Simulation summary

H-covered Ge(111) with one adatom bound to each topmost Ge, etch step (*Ge)SiBr3 + H2O(g) → *GeH + SiBr3(OH)(g) (H2O breaking the last Si-Ge back bond), periodic slab with a lateral area of 1.25 nm² by HSE06-D3(BJ)//r2SCAN+rVV10 with a ωB97M-V cluster correction (remark: not checked against measurements) → energy of adsorption before reaction (negative = favourable) -0.19 eV, ΣE(isolated products) − ΣE(isolated reactants) -0.20 eV, ΔE_rxn from isolated reactants to adsorbed products (before desorption) -0.64 eV, desorption energy E_des of the volatile product 0.44 eV
β-gallia, Ti–O defect pair (Ti_Ga–O_i), charge 0, spin 1/2, on the Ga site with 6 O at a mean 2.00 Å, about C1 symmetry, nucleus: O with 3 Ga at 1.81 to 1.96 Å, 4.35 Å from the atom with the most spin by HSE06 (remark: this charge is never the stable one) → ¹⁷O principal hyperfine coupling constant (smallest in magnitude) -11.6 MHz, ¹⁷O A-tensor eigenvalue of intermediate magnitude -11.7 MHz, ¹⁷O principal hyperfine coupling constant (largest in magnitude) -26.5 MHz, core-polarisation term of the isotropic ¹⁷O HFCC 3.76 MHz
hydroxylated monoclinic ZrO2(-111), with 4.5 bridging OH per nm², Hf atom (bonded to 4 Br, and to 2 O of the surface) of intact adsorbed HfBr4, coverage 0.75 per nm² by r2SCAN ΔSCF on r2SCAN+rVV10 geometries (remark: not checked against measurements; a bond of the surface opens; less sure for a transition metal in a compound) → E_B(Hf 4f7/2) − E_B(Hf 4f7/2 of Hf bonded to 4 Br in gas-phase HfBr4) -2.30 eV, Hf 4f7/2 BE shift, initial-state part (reference: Hf bonded to 4 Br in gas-phase HfBr4) -1.27 eV, Hf 4f7/2 core-level shift minus its initial-state part, relative to Hf bonded to 4 Br in gas-phase HfBr4 -1.03 eV
V_O+H near the interface of the HfO2/SiO2/Si(001) stack (model 2), in amorphous SiO2, 2.6 Å from interface 1, where the upper (001) face of Si meets SiO2 by HSE06 (remark: one site in one model; not checked against measurements) → energy gained by binding H, relative to interstitial H 2.7 Å into a-SiO2, for E_F at the Si valence-band edge 0.05 eV, H binding energy, E_F at the center of the Si band gap, reference interstitial H 2.7 Å into amorphous SiO2, positive when bound 0.28 eV, E_bind(H) referenced to H interstitial 2.7 Å deep in a-SiO2, E_F = E_C of Si, positive for binding 0.25 eV
regular Si-Si bond with added NH near the interface of SiO2 on relaxed Si0.25Ge0.75(001), at a depth of 0.7 Å in the Si0.25Ge0.75 from interface 2 by HSE06 (remark: one site in one model; one charge is only metastable; a lower structure may be missing; its rebonding leaves an atom further out short of a bond; this method missed its lab check) → ε(0/-1) − E_VBM, Si0.25Ge0.75 2.28 eV, ε(0/-2) − E_VBM, Si0.25Ge0.75 1.60 eV, ε(-1/-2) − E_VBM, Si0.25Ge0.75 0.93 eV
zinc-blende InP in F-43m, Pd on In's site, net spin 3 μB at charge 0 and 2 μB at charge -1 by r²SCAN (remark: the spin is unsure; from an extrapolated curve; such barriers missed their lab check, and real ones can be far lower) → classical electron trapping barrier from configuration-coordinate potential energy curves, defect charge 0 before capture 0.20 eV, classical activation energy for hole capture at charge -1, from the CC diagram 0.35 eV
Zn replacing Si at the (131) twin boundary of C54-type TiSi2, 1.37 solute atoms per square nanometre, a-axis shortest, c-axis longest by r²SCAN (remark: not checked against measurements) → most-stable-site segregation energy, bulk TiSi2 same-site reference, negative when bound -0.57 eV
reaction Mo((CH3)3CN)2Cl2* → Mo(CH3C(CH2)(CH3)N)((CH3)3CN)Cl2* + H* on Mo(110) precovered with 5.7 CH3 per nm², simulation cell of 1.75 nm² in the surface plane by harmonic transition-state theory on optB88-vdW//rev-vdW-DF2 (remark: the same calculation in rev-vdW-DF2 missed its lab check on clean surfaces' barriers; may be too fast, as any rise to the separated fragments isn't counted) → log10(reaction probability per collision from the gas) at 300 °C, site blocking by the layer ignored 0.0
bixbyite indium sesquioxide, Mg–Mg defect pair (Mg_In–Mg_In), charge -1, spin 1/2, on the In site with 6 O at a mean 2.18 Å and the In site with 6 O at a mean 2.19 Å, about C1 symmetry, nucleus: In with 6 O at 2.12 to 2.27 Å, 2.27 Å from the atom with the most spin by r2SCAN on HSE06 geometries (remark: this charge is never the stable one) → quadrupolar coupling constant C_Q of ¹¹⁵In 154 MHz, spin-up minus spin-down electron count in the atom's Voronoi cell -0.006 electrons
amorphous Ga-Zn-O with Ga:Zn = 5:1, O atom (bonded to 3 Ga; to 4 Ga without the defect; 3.94 Å from the defect) at two interstitial H from a split H2 (charge 0; as one H on metal and a hydroxyl; the metals nearest to either H are Ga at 1.6 Å, Ga at 2.4 Å, Ga at 2.5 Å, Zn at 2.8 Å and Ga at 3.0 Å) by HSE06 on r2SCAN geometries (remark: such values missed their lab check; a learned potential made the glass) → NQCC C_Q for ¹⁷O 4.42 MHz
orthorhombic Pmc2₁ MgZnO2 with Hf at 1.3×10²¹ cm⁻³ on 6.25% of Mg sites, neutral dopants arranged periodically in an ordered alloy, fixed undoped r2SCAN cell, without spin-orbit interaction by HSE06 on r2SCAN geometries (remark: this method missed its lab check) → Fermi level relative to the valence band maximum 5.157 eV, increase in the optical gap ΔE_g,opt 1.343 eV, electron conductivity effective mass 0.551 m₀, unscreened plasma energy ħω_p 2.57 eV
a shorted capacitor of polar (Pca21) HfO2 (001) between W(110) electrodes, 8 cation planes thick, bcc W strained to fit the film, abrupt single-domain model, polarization counted from cubic fluorite, with 1 O added for each outermost cation at its top interface by LDA on r2SCAN+rVV10 geometries (remark: not checked against measurements) → Φ_Bn(P↑) − Φ_Bn(P↓), averaged over both interfaces -0.38 eV, excess energy of the P↑ state over the P↓ state -0.02 J m⁻²
ZrO2:Eu (Pca2₁, 6.25% cation-site substitution, 1.56% of O sites vacant for charge balance), no applied stress, Zr30Eu2O63 quasirandom supercell (one configuration), homogeneous reversal via polar-spacer layer interchange by HSE06 on r2SCAN+rVV10 geometries (remark: not checked against measurements) → ferroelectric switching energy barrier 20.4 meV per formula unit
hydroxylated m-HfO2(-111) surface (OH coverage: 2.3 nm⁻² terminal, 2.3 nm⁻² bridging), loss peak (mostly the O-H stretch of OH bonded to Hf) in the infrared difference spectrum (after less before, reacting groups only, field normal to the surface, 20 cm-1 line width) of the step O-H* + MoF6 → O-MoF5* + HF, lateral cell size 1.3 nm² by r2SCAN+rVV10 (remark: such values missed their lab check in r2SCAN+rVV10; other bonds also changed, which the equation doesn't show; the product may have lower forms) → harm. freq. 3808 1/cm
additional nickel atom in the amorphous La2O3 matrix, average of the lowest-energy sites of the cells by DD-PBE0 on r2SCAN geometries (remark: not checked against measurements; a learned potential made the glass; charge or spin leaves the guest in some cells) → (1+/0) defect level above the top of the valence band 3.73 eV
ZB gallium(III) arsenide, Os-for-Ga substitution (Os_Ga), charge 0, spin 1/2, about C3v symmetry, nucleus: As with 4 Ga at 2.45 to 2.46 Å, 6.24 Å from the atom with the most spin, mean of 3 alike by HSE06 (remark: sensitive to the k-mesh) → ⁷⁵As nuclear quadrupole coupling constant 6.07 MHz, quadrupolar asymmetry parameter η_Q 0.36, spin-up minus spin-down electron count in the atom's Voronoi cell 0.018 electrons, s-orbital spin population in the atom's PAW sphere 0.003 electrons, p-orbital spin population in the atom's PAW sphere 0.008 electrons
the product complex of the gas-phase silylation Ni(CH2CHCH2)Cp + SiHCl3 → Ni(SiCl3)Cp + CH3CHCH2, singlet by ωB97X-D3(BJ) → length of the Ni–C bond that is cleaved in the reaction 2.00 Å, bond order (Mayer) of the Ni–C bond broken on going from reactants to products 1.29, length of the H–Si bond that is cleaved in the reaction 4.11 Å, bond order (Mayer) of the H–Si bond broken on going from reactants to products 0.00, Ni–Si separation for the bond created by the reaction 2.17 Å, Mayer bond index of the Ni-Si bond that the reaction creates 0.91
AbbA CbbC Ga2SSe homobilayer of GaSe-type layers, sequence Se-Ga-Ga-S / S-Ga-Ga-Se from the bottom up, site order: bottom to top, uppercase = anion by optB86b-vdW (remark: not checked against measurements) → rigid-layer shear mode frequency 16.3 1/cm, interlayer breathing mode frequency in the rigid-layer approximation 26.5 1/cm
the aqueous oxidation of the Ge-Ge bond of GeH3-GeH3 (a cluster model of germanium) by H2SO5, 3 further explicit waters, etchant at 1 mol/L, its parts already together, one-step oxidation by r2SCAN-D4/SMD//B3LYP-D4 (remark: this method missed its lab check; B3LYP-D4 and ωB97M-V disagree, so the saddle may be misplaced; ωB97M-V's barriers for Ge and SiGe are far above those from measured etch rates) → Gibbs free energy barrier at 25 °C (largest rise from the reactants or any preceding minimum) 89.5 kJ mol⁻¹, base-10 logarithm of the per-bond Eyring rate in s⁻¹ at 25 °C and a pre-associated etchant concentration of 1 mol L⁻¹ -2.9
transition state of the gas-phase abstraction Co(acac)2 + CH3 → Co(CH3C(O)CHC(CH2)O)(acac) + CH4, quintet path; acac: acetylacetonate by ωB97X-D3(BJ) → breaking C–H bond length 1.29 Å, breaking-bond C-H MBO 0.56, C···H separation in the nascent bond 1.41 Å, MBO of the forming C–H bond 0.49
clean Cu(111), surface Cu atom (bonded to 9 Cu, and to Co of the adsorbate; level with the adsorbate-free surface's top heavy atom; one of 2 alike) beside the adsorbed product of the step CoCp(CO)2 → Co(C5H5)(CO)* + CO*, at a coverage of 1.14/nm² by RPBE ΔSCF on r2SCAN+rVV10 geometries (remark: its lab check passed, but had no case like this; not fully relaxed in its magnetic state; the product may have lower forms) → Cu 2p3/2 binding energy (referenced to the Fermi level, calibrated to one measured line) 932.56 eV, Cu 2p3/2 core-level shift with respect to the substrate line -0.25 eV
α-cristobalite SiO2(101) with 4.9 single silanols per nm², band of the Si-O stretch of O bonded to Hf and Si (one mode per cell) at the reacting site before the step O-Hf(C5H5)(NMe2)(OH)* + H2O → O-Hf(C5H5)(OH)2* + HNMe2 (earlier: HfCp(NMe2)3 binds at O-H and loses NMe2 as HNMe2, then H2O replaces the grafted group's NMe2 with OH, releasing HNMe2), 1.6 nm² cell by rev-vdW-DF2 → avg. bond length (stretching bonds) 1.613 Å
AlH(dmap) adsorbed on Al/Cu-terminated η2-CuAl(001) (axes b < c < a), dmap: 1-dimethylamino-2-propoxide by rev-vdW-DF2 → adsorbate-induced work function change, one adsorbate per 1.23 nm² -1.45 eV, highest adsorbate normal-mode frequency (harmonic approximation) 3040 1/cm
hexagonal lanthanum(III) oxide, Sn-for-La substitution (Sn_La), spin-polarized, total moment 1 μB at charge state 0 and 0 μB at charge state -1 by r²SCAN (remark: one charge is never the lowest (negative U); such values missed their lab check) → ΔE_rel at q = 0, initial geometry q = -1 1.10 eV, Huang–Rhys factor in charge state 0, starting from the geometry of charge state -1 28, accepting-mode phonon energy ħΩ for charge state 0, along the 0/-1 configuration coordinate 34 meV, ΔE_rel at q = -1, initial geometry q = 0 1.16 eV, Huang–Rhys factor in charge state -1, starting from the geometry of charge state 0 33, accepting-mode phonon energy ħΩ for charge state -1, along the 0/-1 configuration coordinate 30 meV